DFT results

intermetallic La2MgGa2 (P4/mbm, #127) was studied in PBEsol, where its net moment equals 0.0 μB/atom.
Within r2SCAN, the gold aluminum oxide AuAlO2 (R-3m, #166) is found to have a net moment of 0.0 μB/atom.